Crystal  Symmetry  Case  Theory  Remark  Result  experiment
monoclinic CdF₉Fe₂Na  C2/c  -  PBE+U  -  largest spin moment on one atom 4.420 μB  -
hexagonal Li₂Zn  P6/mmm  -  LDA  -  elastic Debye temperature 361.2 K  -
monoclinic Al₅Co₂Ir₃  C2/m  -  PET-OMat-S (machine-learned potential)  -  formation energy -0.81 eV per atom  -
rhombohedral C₄HfSi₃  R3m  in the TiSi₃C₄ lattice  PBEsol  without LO-TO splitting  highest zone-center phonon frequency 942 cm⁻¹  -
trigonal ordered Nb₀.₅Ta₀.₅S₀.₅Te₁.₅  P3m1  -  rev-vdW-DF2  -  formation energy -0.56 eV per atom  -
orthorhombic AgLi₂Sb  Cmcm  -  LDA  without LO-TO splitting  highest zone-center phonon frequency 415 cm⁻¹  -
orthorhombic BeO₂Sr  Cmcm  -  r2SCAN  -  mean electron effective mass 0.53 electron masses  -
orthorhombic Ge₂HfO₈Sn  Cmm2  (010) in-plane biaxial strain of +1.2%  PBEsol  -  mean electron effective mass 0.26 electron masses  -
tetragonal CaO₃Zr  P4mm  in the PbZrO₃ lattice  PBE  -  computed smallest direct gap 3.638 eV  -
orthorhombic Ba₃O₉Ti₂Zr  Pmm2  2.5 GPa  HSEsol  -  computed smallest direct gap 3.926 eV  -
monoclinic ordered Hf₀.₅Zr₀.₅Si₀.₅Ge₀.₅  Pm  +2% biaxial strain in (001), no Poisson relaxation  LDA  -  density of states within about 0.2 eV of the Fermi level 0.328 states/eV per atom  -
HfSiC2  P3m1  -  PET-MAD-S 1.6 (machine-learned potential)  -  volume 13.1 Å³ per atom  -
fluorite-type H₂Sc  -  (001) in-plane biaxial strain of +3%  LDA  -  computed band gap 0.00 eV  -
Ti  P6/mmm  -  PBEsol  -  density of states within about 0.2 eV of the Fermi level 0.956 states/eV per atom; mean Fermi velocity 2.355 10⁵ m/s; energy relative to the bcc structure -115.9 meV/atom  -
Li2BiNbO6  R3  -  PBE  -  mean electron effective mass 0.75 electron masses  -
hexagonal CrN₂V  P6₃/mmc  -  PET-OMat-S (machine-learned potential)  -  volume 8.4 Å³ per atom  -
tetragonal ordered Ta₀.₈Nb₀.₂C  I4/mmm  2 GPa  PET-OMAD-S (machine-learned potential)  -  volume 10.9 Å³ per atom  -
CoNiSi4  R-3m  -1% biaxial strain in the (10-10) plane  PBEsol  -  density of states within about 0.4 eV of the Fermi level 0.197 states/eV per atom; energy relative to the unstrained cell 2.667 meV/atom; mean in-plane stress, positive in tension -3.355 GPa  -
tetragonal Co₈MoNb₃  P-4m2  6 GPa  PBE  -  volume 12.2 Å³ per atom  -
fcc Fe  Fm-3m  -  r2SCAN  not the ground state  net magnetic moment 2.82 μB per atom  Fe (fcc, Fm-3m): saturation moment per atom = 2.5 μB (film, metastable fcc, epitaxial, high-spin, lattice constant 3.65 A)
rhombohedral Al₄Co₃Ni  R3  uniaxial strain ε = -0.5% along [11-20]  CHGNet 0.3.0 (machine-learned potential)  -  energy relative to the unstrained cell 0.110 meV/atom; uniaxial stress, positive in tension -0.591 GPa  -
tetragonal FeTe  P4/nmm  -  LDA  doubtful  formation energy -0.07 eV per atom  -
Ruddlesden-Popper Sr2ZrO4  I4/mmm  -  PET-OMAD-S (machine-learned potential)  without LO-TO splitting  highest zone-center phonon frequency 588 cm⁻¹  -
RhZr  Pm-3m  on the lattice of CuZr  revPBE  -  density of states within about 0.2 eV of the Fermi level 0.949 states/eV per atom; mean Fermi velocity 5.485 10⁵ m/s  -
hexagonal AsP₅Ta₆  P-62m  uniaxial strain ε = +2% along [0001]  PET-OMat-S (machine-learned potential)  -  energy relative to the unstrained cell 4.714 meV/atom; uniaxial stress, positive in tension 4.937 GPa  -
monoclinic F₃La₂Lu₂N₃  Pm  (001) in-plane biaxial strain of -1%  r2SCAN  -  hole mass (harmonic mean over directions) 1.122 m_e; energy relative to the unstrained cell 1.955 meV/atom; mean in-plane stress, positive in tension -1.746 GPa  -
cubic GeRuV₆  Pm-3  -  AM05  -  volume 13.0 Å³ per atom  -
rhombohedral CoPtSi₄  R-3m  in the CoNiSi₄ lattice  SCAN  -  density of states within about 0.4 eV of the Fermi level 0.168 states/eV per atom  -
monoclinic O₈ScTa₂Y  P2  -  LDA  -  shortest distance from Y to its first shell of neighbours 2.180 Å; longest distance from Y to its first shell of neighbours 2.319 Å  -
hexagonal ordered W₀.₅Mo₀.₅SeTe  P-6m2  uniaxial strain ε = +2.25% along [1-100]  HSE06@PBE  -  computed band gap 1.05 eV  -
monoclinic ordered Ba₀.₅Sr₀.₅Sn₀.₇₅Si₁.₂₅  Cm  (001) in-plane biaxial strain of -3%  r2SCAN  -  density of states within about 0.4 eV of the Fermi level 0.177 states/eV per atom; mean in-plane stress, positive in tension -3.152 GPa  -
ScInN2  P4/mmm  -  PBEsol  -  computed band gap 0.37 eV  -